DFT results

Compound	Space group	Method	Surface energy [J/m²]
magnesium germanium arsenide(103) surface	I-42d, No. 122	r²SCAN+rVV10	0.86